{"compound": "Ni(CO)₄/SiH₂I₂ thermal ALD of NiSi on Ni/Si-terminated NiSi(010), cell axes ordered b < a < c", "system": "doses: 10 Pa for 2 s then 100 Pa for 10 s, with 5 s purges", "method": "a mean-field microkinetic model on RPBE//rev-vdW-DF2 (worse than guessing on published processes)", "remark": "this model missed its lab check; growth from the precursor alone may be false; the model has no sink for the precursor's carbon, so any that stays limits growth; saturation is unsure, as dense layers rebuild the surface; unlimited, CVD-like growth from an endless supply of gas", "net Ni growth per cycle (300 °C) [atoms/nm²]": 0.16, "net Si growth per cycle (300 °C) [atoms/nm²]": 0.16, "net Ni growth per cycle (400 °C) [atoms/nm²]": 0.22, "net Si growth per cycle (400 °C) [atoms/nm²]": 0.23}
{"compound": "thermal ALD of Ni2Si on Ni-terminated δ-Ni2Si(100) (axes b < a < c) from Ni(dmap)2, then SiH3CH3", "system": "doses: 10 Pa for 2 s then 100 Pa for 10 s, with 5 s purges, dmap: 1-dimethylamino-2-propoxide", "method": "a mean-field microkinetic model on r2SCAN+rVV10//rev-vdW-DF2 (worse than guessing on published processes)", "remark": "this model missed its lab check; growth from the precursor alone may be false; the model has no sink for the precursor's carbon, so any that stays limits growth; saturation is unsure, as dense layers rebuild the surface; no growth of Ni2Si, with solid C favoured; that may be false, as this functional puts deposition too far uphill", "net Ni growth per cycle (400 °C) [atoms/nm²]": 0.00, "net Si growth per cycle (400 °C) [atoms/nm²]": 0.00}
{"compound": "thermal ALD of Ni on Ni(111) using NiCl₂ and HCHO", "system": "doses: 10 Pa for 2 s then 100 Pa for 10 s, with 5 s purges", "method": "a mean-field microkinetic model on RPBE//rev-vdW-DF2 (worse than guessing on published processes)", "remark": "this model missed its lab check; growth may be false or begin too cold, as the functionals may put it too far downhill; saturation is unsure, as dense layers rebuild the surface; self-limited growth", "net Ni growth per cycle (300 °C) [atoms/nm²]": 2.0, "net Ni growth per cycle (400 °C) [atoms/nm²]": 1.8}